Simulation summary

When CoFe<sub>4</sub>GaO<sub>8</sub> in #160 is calculated with r2SCAN+U, the formation energy is -1.68 eV/atom.
When Li<sub>2</sub>CdHfS<sub>4</sub> in #31 is calculated with DFT-HSE06, the theoretical least direct gap is 3.94 eV, the density is 3.88 g/cm³ and the energy above competing phases is 101 meV/atom.
When RbPaSe3 in Pm-3m is calculated with HSE06 with spin-orbit coupling, the theoretical band gap is 1.27 eV.
We ran DFT-r2SCAN on TaNbCN in R3m (no spin) and found that its density is 11.20 g/cm³, its cohesive energy is 7.52 eV/atom and its states at Fermi level is 0.41 per eV per atom.